First-principles data

With DFT-PBEsol, we obtain for an indium dopant on a titanium site (InTi) in SrCaTi2O6 (No. 121) (on 1 of 8 sublattice sites) (remark: doubtful: the moment doesn't fit the electron count, so bands are partly filled on this k-mesh) a total magnetization of the cell of 0.798 μ_B and a largest local magnetic moment (spin contribution) of 0.055 μ_B.

Calculations on the (11-20) surface of TiCu (P-6m2) (7.9 Å film) with DFT-PBEsol yield a surface energy per unit area of 1.75 J m-2.

With DFT-PBEsol, we obtain for a neutral hydrogen interstitial defect (H_{i}) in ordered WGe0.25Si1.75 (No. 38) (supercell size: 36 atoms) a D(E) averaged from about 0.4 eV below to about 0.4 eV above EF of 0.160 states/eV per atom.

Calculations on a neutral missing bismuth atom (VBi) in BiFe2AlO6 (No. 146) (supercell size: 40 atoms) with r2SCAN+rVV10 yield a total magnetization of the cell of 3 μ_B and a largest local magnetic moment (spin contribution) of 3.746 μ_B.

With Stillinger-Weber (force field), we obtain for Hg4Cd4Se4Te3S (Imm2) a bulk modulus of 49 GPa.

With DFT-PBEsol, we obtain for Au2Cu (No. 164) a D(E) averaged from about 0.2 eV below to about 0.2 eV above EF of 0.283 states/eV per atom and a Fermi-surface average of vF of 11.47 10⁵ m/s.

With r2SCAN+D3(BJ), we obtain for an indium dopant on a molybdenum site (InMo) (site 1 of 2) in ordered W0.25Mo0.75Se2 (No. 187) (on 1 of 9 sublattice sites) (remark: doubtful: the moment doesn't fit the electron count, so bands are partly filled on this k-mesh) a total magnetization of the cell of 0.740 μ_B and a largest local magnetic moment (spin contribution) of 0.243 μ_B.

Calculations on an oxygen dopant on a nitrogen site (ON) (site 2 of 4) in α-silicon nitride (No. 159) (on 1 of 16 sublattice sites) with DFT-PBE yield a length of lattice vector a of 7.905 Å, a c of 5.660 Å, an avg. dopant–NN distance (3 neighbors) of 1.840 Å and a relative change in volume per atom of 1.492 %.